Simulation summary

## Sr/Nb co-substituted Pca2₁ ZrO2 (Sr on 6.25% of cation sites, Nb on 12.5% of cation sites), stress-free, one quasi-random Zr26Nb4Sr2O64 cell
GGA-PBEsol results
direction-averaged clamped-strain static permittivity: 31.3
clamped static relative permittivity along a (long axis): 24.7
ε22(0), electronic plus ionic, at fixed strain: 35.8
ε33^S (static, polar axis c): 33.3

## vacancy-compensated Sr-doped Pca2₁ Hf0.5Zr0.5O2, Sr on 6.25% of cation sites and vacancies on 3.12% of O sites, (001) film at +2% biaxial strain, one quasi-random Hf15Zr15Sr2O62 cell
r²SCAN results
remark: not checked against measurements
direction-averaged clamped-strain static permittivity: 27.1
static relative permittivity εr along the film normal at constant strain: 28.7
average ion-clamped dielectric constant ε∞: 4.72
clamped static relative permittivity along a (long axis): 23.6
ε22(0), electronic plus ionic, at fixed strain: 29.0
ε33^S (static, polar axis c): 28.7

## Ga/P co-substituted Pca2₁ Hf0.5Zr0.5O2 (Ga on 6.25% of cation sites, P on 6.25% of cation sites), stress-free, one quasi-random Hf14Zr14Ga2P2O64 cell
r²SCAN results
direction-averaged clamped-strain static permittivity: 26.1
clamped static relative permittivity along a (long axis): 20.3
ε22(0), electronic plus ionic, at fixed strain: 25.5
ε33^S (static, polar axis c): 32.6

## La/H co-substituted polar orthorhombic HfO2, La at 6.25% of the cation sublattice and H at 3.12% of the anion sublattice, stress-free, one quasi-random Hf30La2O62H2 cell
DFT-LDA results
direction-averaged clamped-strain static permittivity: 21.4
clamped static relative permittivity along a (long axis): 19.2
ε22(0), electronic plus ionic, at fixed strain: 23.2
ε33^S (static, polar axis c): 21.9

## perovskite SrZrO3 with Sr partly replaced by 1 La and 1 K in 8 formula units, lowest arrangement found, stress-free, space group Pm, pseudocubic axes a ≤ b ≤ c, single domain at 0 K and fixed strain
r²SCAN+rVV10 with PBEsol's Born charges and ε∞ results
remark: this method missed its lab check; the cell is polar, so this may be a frozen ferroelectric's response
average static dielectric constant: 33.5
εa(0): 34.1
zero-frequency dielectric constant for E ∥ b: 35.2
total (ionic + electronic) dielectric constant in the c direction: 31.3

## Y-doped rutile TiO2 with 1 Y replacing Ti and 1 interstitial Li per 16 formula units, lowest arrangement found, stress-free, space group P1, the ideal rutile cell's axes a ≤ b, single domain at 0 K and fixed strain
GGA-PBEsol results
remark: the same calculation in r2SCAN+rVV10 missed its lab check; the rutile cell can't hold a distortion that may lower it; undoped rutile TiO2 comes out much too soft
average static dielectric constant: 168
εa(0): 117
zero-frequency dielectric constant for E ∥ b: 115
total (ionic + electronic) dielectric constant in the c direction: 271

## HfO2:Al,P (3.12 and 3.12 cat%, respectively) in the monoclinic P21/c phase, stress-free, one quasi-random Hf30AlPO64 cell
r²SCAN results
direction-averaged clamped-strain static permittivity: 18.0
lowest principal static dielectric constant at constant strain: 15.4
intermediate principal value of the clamped static dielectric tensor: 18.8
highest principal component of the static clamped-strain permittivity: 20.0

## Hf-site co-substituted SrHfO3 perovskite (1 Mg + 1 W, 8-f.u. cell), lowest arrangement found, stress-free, space group P-1, pseudocubic axes a ≤ b ≤ c, single domain at 0 K and fixed strain
GGA-PBEsol results
remark: the same calculation in r2SCAN+rVV10 missed its lab check
average static dielectric constant: 38.0
εa(0): 42.6
zero-frequency dielectric constant for E ∥ b: 40.5
total (ionic + electronic) dielectric constant in the c direction: 31.0

## perovskite BaTiO3 with 6 La for Ba and 6 Al for Ti in 8 formula units, one quasi-random cell, stress-free, space group Ama2, pseudocubic axes a ≤ b ≤ c, single domain at 0 K and fixed strain
GGA-PBEsol results
remark: the same calculation in r2SCAN+rVV10 missed its lab check
average static dielectric constant: 36.6
εa(0): 42.9
zero-frequency dielectric constant for E ∥ b: 33.4
total (ionic + electronic) dielectric constant in the c direction: 33.4

## rocksalt MgO with 2 Al_Mg and 2 N_O per 16 f.u., lowest arrangement found, stress-free, space group Fmmm, pseudocubic axes a ≤ b ≤ c, single domain at 0 K and fixed strain
DFT-LDA results
remark: the same calculation in r2SCAN+rVV10 missed its lab check; r2SCAN+rVV10 misses the rise in permittivity seen in real (Be,Mg)O films
average static dielectric constant: 11.8
εa(0): 11.7
zero-frequency dielectric constant for E ∥ b: 11.7
total (ionic + electronic) dielectric constant in the c direction: 11.9

## Ba-doped monoclinic Hf0.75Zr0.25O2 (P21/c) with Ba on 6.25% of cation sites and charge-compensating vacancies on 3.12% of O sites, stress-free, one quasi-random Hf23Zr7Ba2O62 cell
GGA-PBEsol results
direction-averaged clamped-strain static permittivity: 19.4
lowest principal static dielectric constant at constant strain: 16.2
intermediate principal value of the clamped static dielectric tensor: 20.9
highest principal component of the static clamped-strain permittivity: 21.1

## tetragonal P42/nmc ZrO2 co-doped with Al on 3.12% of cation sites and H on 1.56% of anion sites, stress-free, one quasi-random Zr31AlO63H cell
r²SCAN results
remark: the same calculation in r2SCAN+rVV10 missed its lab check
direction-averaged clamped-strain static permittivity: 51.2
lowest principal static dielectric constant at constant strain: 18.3
intermediate principal value of the clamped static dielectric tensor: 65.4
highest principal component of the static clamped-strain permittivity: 69.9

## polar orthorhombic (Pca21) Hf0.5Zr0.5O2 with La on 3.12% of the cation sites and H on 1.56% of the anion sites, stress-free, one quasi-random Zr16Hf15LaO63H cell
GGA-PBEsol results
direction-averaged clamped-strain static permittivity: 24.5
clamped static relative permittivity along a (long axis): 21.4
ε22(0), electronic plus ionic, at fixed strain: 26.8
ε33^S (static, polar axis c): 25.3

## polar orthorhombic (Pca21) HfO2 with Ce on 12.5% of the cation sites, (001) film at -2% biaxial strain, one quasi-random Hf28Ce4O64 cell
GGA-PBEsol results
remark: not checked against measurements
direction-averaged clamped-strain static permittivity: 23.5
static relative permittivity εr along the film normal at constant strain: 25.2
average ion-clamped dielectric constant ε∞: 5.51
clamped static relative permittivity along a (long axis): 20.7
ε22(0), electronic plus ionic, at fixed strain: 24.5
ε33^S (static, polar axis c): 25.2

## perovskite SrHfO3 with 2 substitutional Nd_Sr and 1 V_Sr in 8 formula units, lowest arrangement found, stress-free, space group Pm, pseudocubic axes a ≤ b ≤ c, single domain at 0 K and fixed strain
DFT-LDA results
remark: the same calculation in r2SCAN+rVV10 missed its lab check
average static dielectric constant: 24.1
εa(0): 26.3
zero-frequency dielectric constant for E ∥ b: 23.7
total (ionic + electronic) dielectric constant in the c direction: 22.4

## perovskite SrTiO3/SrHfO3 (001) superlattice, 2 and 2 cation planes in turn, stress-free, space group Pmc21, pseudocubic axes a ≤ b, single domain at 0 K and fixed strain
r²SCAN+rVV10 with PBEsol's Born charges and ε∞ results
remark: this method missed its lab check; the cell is polar, so this may be a frozen ferroelectric's response; omits the quantum motion that keeps real SrTiO3 non-polar
average static dielectric constant: 37.1
cross-plane static dielectric constant κ: 42.3
εa(0): 34.5
zero-frequency dielectric constant for E ∥ b: 34.5
total (ionic + electronic) dielectric constant in the c direction: 42.3

## Hf0.5Zr0.5O2:Al,Mo (12.5 and 6.25 cat%, respectively) in the monoclinic P21/c phase, stress-free, one quasi-random Hf13Zr13Al4Mo2O64 cell
HSE results
direction-averaged clamped-strain static permittivity: 20.9
lowest principal static dielectric constant at constant strain: 15.7
intermediate principal value of the clamped static dielectric tensor: 21.3
highest principal component of the static clamped-strain permittivity: 25.8

## La/Mo co-substituted Pca2₁ Hf0.5Zr0.5O2 (La on 12.5% of cation sites, Mo on 6.25% of cation sites), stress-free, one quasi-random Hf13Zr13La4Mo2O64 cell
r²SCAN results
direction-averaged clamped-strain static permittivity: 29.5
clamped static relative permittivity along a (long axis): 22.2
ε22(0), electronic plus ionic, at fixed strain: 34.1
ε33^S (static, polar axis c): 32.1

## perovskite GdScO3, (110) film at +2% biaxial strain, space group Pnma, pseudocubic axes a ≤ b, single domain at 0 K and fixed strain
r²SCAN+rVV10 with PBEsol's Born charges and ε∞ results
remark: not checked against measurements
average static dielectric constant: 24.5
out-of-plane static dielectric constant: 23.9
εa(0): 22.4
zero-frequency dielectric constant for E ∥ b: 22.4
total (ionic + electronic) dielectric constant in the c direction: 28.7

## tetragonal P42/nmc ZrO2 co-doped with La on 3.12% of cation sites and H on 1.56% of anion sites, stress-free, one quasi-random Zr31LaO63H cell
r²SCAN+rVV10 results
remark: this method missed its lab check; functionals disagree widely
direction-averaged clamped-strain static permittivity: 57.5
lowest principal static dielectric constant at constant strain: 18.7
intermediate principal value of the clamped static dielectric tensor: 68.2
highest principal component of the static clamped-strain permittivity: 85.6